Compound, Symmetry, System, Theory, 365 nm extinction ratio as a wire-grid polarizer [dB], Wire grid polarizer transmission (365 nm) [%]
CaRu2P2, I4/mmm, -, "Meep, on r2SCAN+rVV10", 22.4, 65
ScCu4Hg, F-43m, "gap: HSE06, wavelength: 365, period: 100, width: 30, height: 150", "Meep, on PBEsol", 26.2, 66
HfVO4, P2/c, -, "Meep, on r2SCAN+U with the gap of HSE06", 0.6, 95
BaZn2Sb2, Pnma, "gap: HSE06, wavelength: 365, period: 100, width: 30, height: 150", "Meep, on PBEsol", 35.9, 66
rhombohedral Sb2Te3, R-3m, "gap: own, wavelength: 365, period: 100, width: 30, height: 150", "Meep, on r2SCAN+D4", 28.6, 79
Cu3Mn3Te8, R-3m, -, "Meep, on r2SCAN", 14.3, 64
MnCo, Pm-3m, -, "Meep, on r2SCAN+rVV10", 38.9, 67
Tc2MnSi, Fm-3m, -, "Meep, on r2SCAN", 38.2, 67